LaCo2Ga5 (Immm, No. 71), (100) surface plane, d_slab = 9.9 Å by GGA-PBEsol -> γ_surf 1.45 J m⁻²
half-Heusler TmPtSb, (110) surface plane, d_slab = 4.6 Å by GGA-PBEsol -> mean density of states in a window of roughly ±0.2 eV centred on EF 3.425 states/eV per atom, spin polarization ratio near the Fermi energy -81.18 %, maximum local spin moment 1.345 μ_B
ScZr2Zn5 (I4/mmm, No. 139), (100) surface plane, d_slab = 6.6 Å by DFT-LDA -> calculated energy gap 0.00 eV
Ca4Bi2O (I4/mmm, No. 139), S(O) center, substitution level 1/5 by HSE -> calculated maximum bandgap in the neighbourhood of the Fermi energy 1.475 eV, calculated HOMO-LUMO energy gap ΔEHL 1.475 eV